| compound | symmetry | system | functional | remark | result |
|---|---|---|---|---|---|
| hexagonal Ni3Ga2Ge | P6/mmm, #191 | - | r²SCAN | - | mass per unit volume 7.75 g/cm³; formation energy with respect to competing phases 40 meV atom⁻¹; energy of cohesion 4.24 eV atom⁻¹; total density of states (TDOS) at E_F 0.53 per eV per atom |
| rhombohedral Ti3B4C | R-3m, #166 | - | r²SCAN | - | 300 K resistivity of 8-nm-wide square nanowires calculated with the r²SCAN functional 32.1 micro-ohm cm |
| trigonal Bi2CdSnS5 | P3m1, #156 | - | r²SCAN | - | formation energy from the elements -0.5 eV atom⁻¹ |
| trigonal CsScP2Se6 | P312, #149 | (0001) slab | r2SCAN+rVV10 | - | E_vac − E_VBM 3.9 eV |
| cubic La2Sb2O7 | Fd-3m, #227 | - | r²SCAN | - | variation of reflectance R with polarisation at 633 nm 0 points |
| AlRe3O12 | R3c | (01-12) surface | r²SCAN | may be polar | surface energy γ 0.4 J/m² |
| InAl3S6 | I41/amd | - | HSE | - | theoretical band-gap energy 2.6 eV |
| tetragonal Zn2SnON2 | I-4m2, #119 | - | an optimally tuned hybrid (PBE-based) | - | tuned short-range exact-exchange admixture 18.7 %; mean-square spread of the Wannier orbital chosen for optimal tuning 1.49 Å² |
| rhombohedral molybdic oxide | R3c, #161 | gap: G0W0 | derived from HSE06, and from the Bethe-Salpeter equation (on r2SCAN's bands, from G0W0's gap), with any spin-orbit correction | - | first bright exciton energy with spin-orbit correction 3.53 eV |
| CdGe2Se | Pmn21 | start: r²SCAN, carriers: electrons | G0W0@r2SCAN, with spin-orbit coupling where it matters, at 300 K | - | conduction-band density of states mass from G₀W₀ 0.06 m_e |
| WMoSe4 | P-6m2 | (10-14) surface | r2SCAN+rVV10 | may be polar | surface energy γ 1.2 J/m² |
| MgGa12O19 | R-3 | - | r²SCAN | - | compression modulus 187 GPa |